ZrVIr (Amm2, no. 38), (211) surface / r2SCAN / surface energy: 2.60 J/m2
Mg2CdS3 (Fdd2, no. 43), (132) surface / r2SCAN / surface energy: 0.61 J/m2